[HISS] an O vacancy holding one H in amorphous In-Nb oxide (In:Nb = 5:1) (remark: a learned potential made the glass; not checked against measurements; single trapped electrons weren't searched, and may be lower in hybrids; some of its traps are shallow in r2SCAN, and may ionise in a larger cell): standard deviation over sites of the Fermi level at which charge states +1 and -1 have equal formation energy = 0.30 eV, site-to-site variation (standard deviation) of the +1/-1 level, after any energetically favorable hop at each charge = 0.21 eV
[DD-PBE0] substitutional fluorine impurity (F_O) in amorphous InGaZnO4 prepared by melt quenching at 270 K/ps (remark: a learned potential made the glass; not checked against measurements; some of its traps are shallow in r2SCAN, and may ionise in a larger cell): standard deviation over sites of the Fermi level at which charge states +1 and -1 have equal formation energy = 0.29 eV
[DFT-HSE06] interstitial H in amorphous In-Zn-O with an In/Zn atomic ratio of 1/5 (remark: a learned potential made the glass; not checked against measurements; the RPA puts such levels lower in energy; some of its traps are shallow in r2SCAN, and may ionise in a larger cell): standard deviation over sites of the Fermi level at which charge states +1 and -1 have equal formation energy = 0.19 eV, site-to-site variation (standard deviation) of the +1/-1 level, after any energetically favorable hop at each charge = 0.23 eV
[DFT-HSE06] nitrogen-on-oxygen substitutional defect in amorphous indium-gallium-zinc oxide (In:Ga:Zn molar ratio of 2:3:1) (remark: a learned potential made the glass; not checked against measurements, and a related check on crystals missed; a single hole may be bound too weakly): standard deviation over sites of the Fermi level at which charge states +1 and 0 have equal formation energy = 0.58 eV, intersite standard deviation of the height of the (+1/0) level above the top of the valence band = 0.52 eV
[DD-PBE0] fluorine-on-oxygen substitutional defect in amorphous indium-gallium-zinc oxide (In:Ga:Zn molar ratio of 5:1:3) (remark: a learned potential made the glass; not checked against measurements; some sites trap no further electrons; some of its traps are shallow in r2SCAN, and may ionise in a larger cell): standard deviation over sites of the Fermi level at which charge states +1 and -1 have equal formation energy = 0.26 eV
[HSE06 (relaxed in HSE06)] V_OH defect (one H inside an O vacancy) in a-Ga-Sn-Zn-O with Ga:Sn:Zn = 1:2:4 (remark: a learned potential made the glass; not checked against measurements; the RPA puts such levels lower in energy; some of its traps are shallow in r2SCAN, and may ionise in a larger cell; at some sites another trap is over 1 eV lower): standard deviation over sites of the Fermi level at which charge states +1 and -1 have equal formation energy = 0.23 eV, site-to-site variation (standard deviation) of the +1/-1 level, after any energetically favorable hop at each charge = 0.27 eV
[DD-PBE0] interstitial H in amorphous In-Sc-O with an In/Sc atomic ratio of 5/1 (remark: a learned potential made the glass; not checked against measurements; some of its traps are shallow in r2SCAN, and may ionise in a larger cell): standard deviation over sites of the Fermi level at which charge states +1 and -1 have equal formation energy = 0.25 eV, site-to-site variation (standard deviation) of the +1/-1 level, after any energetically favorable hop at each charge = 0.28 eV
[HISS] interstitial hydrogen in amorphous indium–gallium–tin–zinc oxide, In:Ga:Sn:Zn = 2:1:1:2 (remark: a learned potential made the glass; not checked against measurements; some of its traps are shallow in r2SCAN, and may ionise in a larger cell): standard deviation over sites of the Fermi level at which charge states +1 and -1 have equal formation energy = 0.22 eV, site-to-site variation (standard deviation) of the +1/-1 level, after any energetically favorable hop at each charge = 0.24 eV
[DFT-r2SCAN] O vacancy in amorphous In2O3 (in cells of 150 atoms) (remark: a learned potential made the glass; not checked against measurements; the RPA puts such levels lower in energy; only 11 of 24 sites gave a value; leaves out sites that trap nothing; some of its traps are shallow in r2SCAN, and may ionise in a larger cell): standard deviation among sites of the +2/0 charge transition level, both charge states confined to one site = 0.36 eV
[DFT-r2SCAN] interstitial H in amorphous In-Al oxide (In:Al = 2:1) (remark: a learned potential made the glass; not checked against measurements; the RPA puts such levels lower in energy): RMS deviation of the transition level E(+1/-1) from its site average (only the hydride considered at q = -1) = 0.17 eV
[HSE06 (relaxed in HSE06)] interstitial O in amorphous Ga-Zn oxide (Ga:Zn = 1:1) (remark: a learned potential made the glass; not checked against measurements, and a related check on crystals missed): standard deviation over sites of the Fermi level at which charge states 0 and -2 have equal formation energy = 0.19 eV, standard deviation over sites of the Fermi level at which charge states 0 and -1 have equal formation energy = 0.24 eV, standard deviation over sites of the Fermi level at which charge states -1 and -2 have equal formation energy = 0.23 eV, intersite standard deviation of the height of the (0/-2) level above the top of the valence band = 0.21 eV, intersite standard deviation of the height of the (0/-1) level above the top of the valence band = 0.22 eV, intersite standard deviation of the height of the (-1/-2) level above the top of the valence band = 0.27 eV
[DD-PBE0] interstitial H in amorphous In-Hf oxide (In:Hf = 5:1) (remark: a learned potential made the glass; not checked against measurements): RMS deviation of the transition level E(+1/-1) from its site average (only the hydride considered at q = -1) = 0.18 eV
[DFT-r2SCAN] an O vacancy in amorphous Sn-Zn oxide (Sn:Zn = 1:2) (remark: a learned potential made the glass; not checked against measurements; the RPA puts such levels lower in energy; some of its traps are shallow in r2SCAN, and may ionise in a larger cell): standard deviation over sites of the Fermi level at which charge states +2 and 0 have equal formation energy = 0.42 eV, site-to-site variation (standard deviation) of the +2/0 level, after any energetically favorable hop at each charge = 0.41 eV, standard deviation among sites of the +2/0 charge transition level, both charge states confined to one site = 0.27 eV